| Formula | Space group | Case | Functional | Remark | Result |
|---|---|---|---|---|---|
| CrRu₂ZnN | P4/mmm, tetragonal | - | SevenNet-0 (machine-learned potential) | - | lowest zone-centre optic mode frequency (negative when imaginary) -174.4 cm-1 |
| Sc₃Ti₂N₄ | R3̄m, rhombohedral | - | PET-OMAD-S (machine-learned potential) | - | lowest zone-centre optic mode frequency (negative when imaginary) 95.10 cm-1 |
| Mg4Ti4FeRu3Ni4 | P-43m | - | PET-OMat-S (machine-learned potential) | - | lowest zone-centre optic mode frequency (negative when imaginary) 130.9 cm-1 |
| PdIn2F5 | P4/mmm | - | SevenNet-l3i5 (machine-learned potential) | - | lowest zone-centre optic mode frequency (negative when imaginary) -98.76 cm-1 |
| Ta₃Pt₄ | I4/mmm, tetragonal | - | PET-OMAD-S (machine-learned potential) | - | lowest zone-centre optic mode frequency (negative when imaginary) 70.64 cm-1 |
| CdSnSeTe | - | 2D sheet, isotropic in-plane strain of +2% | PBEsol | - | lowest zone-centre optic mode frequency (negative when imaginary) 17.60 cm-1 |
| KNaSrCaI₆ | R3, rhombohedral | - | MACE-MPA-0 (machine-learned potential) | - | lowest zone-centre optic mode frequency (negative when imaginary) 27.67 cm-1 |
| CuGaCl₃Br | P1, triclinic | - | PBEsol | - | lowest zone-centre optic mode frequency (negative when imaginary) 44.50 cm-1; one-third of the trace of the high-frequency dielectric tensor 3.543; zero-frequency electronic refractive index (directional average) 1.882 |
| Ti5Fe | Cmmm | - | PET-OMat-S (machine-learned potential) | - | lowest zone-centre optic mode frequency (negative when imaginary) 108.5 cm-1 |
| Hf3PAs | Cmcm | - | SevenNet-l3i5 (machine-learned potential) | doubtful: it relaxed to a cell whose proportions differ from the given one's by over 8% | lowest zone-centre optic mode frequency (negative when imaginary) 17.81 cm-1 |
| PbHg₂ZnSe₄ | Pm, monoclinic | - | SevenNet-l3i5 (machine-learned potential) | - | lowest zone-centre optic mode frequency (negative when imaginary) 18.93 cm-1 |
| Ti₂CrRuN₄ | P6̄m2, hexagonal | - | PBEsol | - | lowest zone-centre optic mode frequency (negative when imaginary) 44.67 cm-1 |